Relaxed structures from a DFT study of these cases:
- bulk polar (Pca21) Hf0.5Zr0.5O2; ordered alloy, stress-free
- bulk bcc Mo; stress-free
- a shorted capacitor of polar (Pca21) Hf0.5Zr0.5O2 (001) between Mo(110) electrodes; 8 cation planes thick, ordered alloy, bcc Mo strained to fit the film, abrupt single-domain model

They can include metastable forms, forms that only their symmetry keeps from distorting, and reference structures, such as a clean host or a free molecule. Many lattices were held, and may come from another functional. Learned potentials proposed many of the starting structures, and made any amorphous part.

A periodic stack of film and electrode (24 Hf, 55 Mo, 97 O and 24 Zr atoms), relaxed in r2SCAN+rVV10 with its third lattice vector free:
200
Lattice="5.2453 0 0 0.0046 15.1053 0 1.3075 2.9583 31.7225" pbc="T T T"
O 3.387 6.034 0.627
O 3.373 11.014 0.621
O 3.596 1.036 0.652
O 0.747 11.616 0.742
O 0.876 6.52 0.92
O 1.26 3.885 1.069
O 4.002 8.599 1.146
O 3.963 13.62 1.132
O 1.328 14.176 1.058
O 3.929 3.71 1.211
O 1.353 9.062 1.164
O 1.665 1.702 2.225
Zr 2.817 15.014 2.332
Zr 2.596 5.121 2.374
Zr 2.737 10.094 2.425
Hf 0.136 12.726 2.434
Hf 5.148 2.82 2.519
Hf 0.123 7.736 2.499
O 4.455 1.072 3.194
O 4.429 6.05 3.175
O 4.502 11.09 3.198
O 1.9 11.767 3.18
O 1.82 6.712 3.322
O 1.834 1.369 3.653
O 3.64 3.739 3.736
O 1.055 4.001 3.722
O 3.788 8.733 3.718
O 1.152 9.119 3.726
O 3.829 13.772 3.702
O 1.142 14.069 3.666
Hf 4.987 5.146 5.007
Zr 2.398 7.805 5.05
Hf 5.031 10.132 5.003
Zr 2.421 12.825 4.987
Hf 5.081 15.195 4.955
Zr 2.397 2.812 5.166
O 3.321 1.097 5.745
O 3.267 6.102 5.741
O 0.606 6.816 5.743
O 3.293 11.128 5.712
O 0.66 11.816 5.731
O 0.632 1.773 5.816
O 4.02 13.842 6.24
O 1.376 14.214 6.228
O 3.982 3.773 6.297
O 1.31 4.2 6.297
O 3.982 8.787 6.28
O 1.335 9.182 6.28
Zr 2.742 10.182 7.548
Hf 5.374 12.87 7.518
Zr 2.761 15.217 7.533
Hf 5.356 2.794 7.588
Zr 2.738 5.158 7.592
Hf 5.355 7.836 7.563
O 1.902 1.849 8.212
O 1.881 6.88 8.227
O 1.878 11.884 8.248
O 4.508 1.098 8.276
O 4.505 6.143 8.273
O 4.506 11.186 8.271
O 3.81 3.776 8.828
O 1.167 4.183 8.83
O 3.806 8.815 8.818
O 1.168 9.211 8.818
O 3.817 13.832 8.791
O 1.169 14.239 8.789
Zr 2.395 2.791 10.097
Hf 5.016 5.135 10.097
Zr 2.401 7.823 10.094
Hf 5.032 10.172 10.071
Zr 2.418 12.87 10.078
Hf 5.028 15.2 10.073
O 3.238 1.045 10.714
O 0.61 1.825 10.733
O 3.238 6.097 10.738
O 0.609 6.867 10.752
O 3.299 11.164 10.811
O 0.658 11.845 10.825
O 3.985 13.819 11.337
O 1.338 14.232 11.327
O 3.955 3.76 11.352
O 1.311 4.185 11.352
O 3.985 8.814 11.355
O 1.335 9.21 11.362
Hf 5.366 2.817 12.605
Zr 2.739 5.133 12.63
Hf 5.367 7.826 12.608
Zr 2.75 10.161 12.613
Hf 5.39 12.877 12.606
Zr 2.748 15.249 12.596
O 1.92 1.895 13.175
O 4.535 6.1 13.229
O 1.911 6.916 13.2
O 4.573 16.149 13.18
O 1.9 11.885 13.291
O 4.448 11.254 13.543
O 1.223 14.228 13.848
O 3.825 3.735 13.879
O 1.173 4.205 13.886
O 3.833 8.812 13.894
O 1.191 9.227 13.917
O 3.872 13.845 13.856
Zr 2.341 2.828 15.147
Hf 4.966 5.123 15.138
Zr 2.354 7.744 15.137
Zr 2.523 12.867 15.094
Hf 5.012 15.246 15.076
Hf 5.034 10.084 15.181
O 3.172 16.126 15.547
O 5.792 1.877 15.608
O 3.136 5.99 15.609
O 5.775 6.887 15.712
O 1.006 11.659 15.825
O 1.313 14.138 16.277
O 3.861 3.711 16.438
O 3.849 8.789 16.397
O 3.778 11.405 16.394
O 1.153 4.231 16.453
O 1.267 9.126 16.541
O 3.955 13.921 16.457
Hf 5.396 12.749 17.382
Hf 5.297 2.791 17.624
Zr 2.648 15.32 17.558
Zr 2.693 4.956 17.722
Hf 5.248 7.834 17.687
Zr 2.717 10.074 17.715
O 1.963 2.099 17.871
O 4.545 16.068 17.964
O 4.031 6.346 18.093
O 1.39 6.487 18.455
O 1.597 11.617 18.453
O 1.098 14.179 18.702
Mo 1.962 2.432 20.023
Mo 5.873 10.464 20.089
Mo 4.67 16.083 20.065
Mo 4.276 3.714 20.202
Mo 1.361 5.084 20.184
Mo 3.946 6.455 20.211
Mo 1.246 7.833 20.18
Mo 3.621 9.165 20.198
Mo 2.97 11.955 20.186
Mo 5.204 13.293 20.321
Mo 2.37 14.691 20.325
Mo 5.783 3.005 22.281
Mo 2.906 4.402 22.32
Mo 5.326 5.787 22.327
Mo 2.465 7.147 22.345
Mo 1.994 9.897 22.326
Mo 4.393 11.228 22.338
Mo 1.497 12.579 22.337
Mo 0.988 15.403 22.313
Mo 3.378 16.767 22.294
Mo 4.875 8.506 22.353
Mo 3.876 13.994 22.351
Mo 1.97 2.349 24.457
Mo 4.345 3.715 24.485
Mo 1.489 5.064 24.507
Mo 3.897 6.446 24.523
Mo 1.056 7.835 24.524
Mo 5.795 10.551 24.535
Mo 2.935 11.915 24.53
Mo 5.313 13.295 24.517
Mo 2.422 14.678 24.5
Mo 4.815 16.078 24.479
Mo 3.421 9.191 24.55
Mo 6.285 15.371 26.637
Mo 3.421 16.724 26.622
Mo 5.768 3.045 26.683
Mo 2.921 4.407 26.694
Mo 5.329 5.749 26.71
Mo 2.426 7.097 26.699
Mo 4.812 8.492 26.727
Mo 1.465 12.61 26.749
Mo 3.856 13.973 26.66
Mo 1.98 9.906 26.777
Mo 4.346 11.254 26.751
Mo 2.062 17.453 28.639
Mo 4.777 15.951 28.703
Mo 3.916 6.335 28.839
Mo 6.324 7.822 28.834
Mo 3.495 9.143 28.795
Mo 5.25 13.408 28.778
Mo 4.462 3.615 28.857
Mo 2.893 12.09 28.929
Mo 2.335 14.687 28.901
Mo 5.784 10.434 29.014
Mo 1.55 4.82 29.098
O 2.723 7.749 30.222
O 4.709 12.067 30.306
O 5.399 6.64 30.379
O 1.995 16.278 30.385
O 4.586 17.192 30.425
O 1.918 11.238 30.581
O 2.121 4.541 31.245
Hf 6.323 17.881 31.433
Zr 3.871 5.546 31.571
Zr 3.73 10.634 31.618
Hf 6.358 12.945 31.644
Zr 3.679 15.624 31.593
Hf 6.392 7.987 31.719
